Calculated properties

rev-vdW-DF2 gives substitutional Ag on the Ta site 0.9 Å below the N-terminated ε-TaN(101̄1) surface (remark: a host atom moved far off its site) a z(Ag) − z(top atoms of clean surface) of -0.86 Å, a Δr(Ag) relative to the lattice site of 0.20 Å, a distance from the silver atom to its nearest nitrogen neighbor of 2.32 Å, a distance from the silver atom to its nearest tantalum neighbor of 2.82 Å, a Bader charge on Ag of -0.02 e and a max. host atom displacement of 1.24 Å.